First-principles data

fcc Cu Σ13 (431)[-111] symmetric tilt GB with Ru at the boundary, occupying Cu lattice sites, 1.02 solutes per nm² by r2SCAN → closest Ru-Cu approach 2.52 angstrom, Bader charge on the ruthenium solute -0.13 e, additional expansion perpendicular to the boundary plane vs. the clean boundary 0.00 angstrom